Calculated properties

formula; symmetry; case; theory; remark; result
monoclinic GaAlO3; C2/m, no. 12; (001) facet, O-terminated, with Al beneath; r2SCAN; -; "position of filled surface states above the valence band edge 1.44 eV; isotropic surface stress f (tensile positive) -1.2 N/m"
rynersonite (CaTa2O6); -; (100) facet, terminated by 2 O, with Ca beneath, from the bulk band edges; HSE06; -; ionization potential (IP) 8.42 eV
double perovskite La2MgTiO6; -; La vacancy (V(La)); r²SCAN with HSE06 band edges; further charges may be stable; "zero-phonon line (ZPL) for electron capture at q = +1 3.59 eV; relaxation energy E_rel (electron capture, initial charge +1) 3.28 eV"
CdTe; -; P incorporated on the Te sublattice (P(Te)); HSE06; "the host may rearrange around P_Te(+1); shallow levels aren't counted"; highest stable charge state q_max 1 e
AuSbTe; C2/c; (001) surface, ending in Sb over Au; r²SCAN+rVV10; -; isotropic surface stress f (tensile positive) -0.5 N/m
K2ReOCl5; Pnma, no. 62; (100) facet, terminated by half a layer of O2Cl2, with Re, 2 Cl, 2 K, Cl, 2 Cl, Cl, 2 K, 2 Cl, Re and O2Cl2 beneath, from the bulk band edges; HSE06; -; ionization potential (IP) 6.44 eV
Ba2YTaO6; Fm-3m; Mg on Y's site; r²SCAN with HSE06 band edges; The perfect crystal gains by a distortion that a defect or a carrier set off in another calculation, so it is probably unstable at 0 K, and these numbers are for the undistorted form; "unpaired electron number in the q = +2 state 1; unpaired electron number in the q = +1 state 0.00; unpaired electron number in the q = -1 state 0.00"
β-Ga2O3; C2/m; C on O's site next to Cl on O's site; HSE06; "C_O–Cl_O(+5) may not be converged; the host may rearrange around C_O–Cl_O(+5); C_O(+5) may not be converged"; binding energy of the complex for Fermi level at the host's own trapped hole's level (positive = bound) -1.34 eV